Within r2SCAN+rVV10, InSb3Te6 (space group P21/m) is found to have a density of 6.06 g/cm³, an energy above competing phases of 72 meV/atom and a cohesive energy of 2.73 eV/atom.
Mg2CdBi2 (space group P3m1) was studied in r2SCAN+rVV10, where its density equals 6.92 g/cm³, its energy above competing phases equals 18 meV/atom, its cohesive energy equals 2.20 eV/atom and its states at Fermi level equals 0.10 per eV per atom.
YAl2 (space group Fd-3m) was studied in r2SCAN, where its density equals 3.92 g/cm³, its energy above competing phases equals -93 meV/atom, its cohesive energy equals 4.35 eV/atom and its states at Fermi level equals 0.60 per eV per atom. Experiment gives YAl2 (Fd-3m) a density of 3.933 g/cm³ (X-ray density).
Within r2SCAN, the Ti-Ag-In compound Ti4AgIn (space group Cmmm) is found to have a density of 6.41 g/cm³, an energy above competing phases of 7 meV/atom and a states at Fermi level of 0.58 per eV per atom.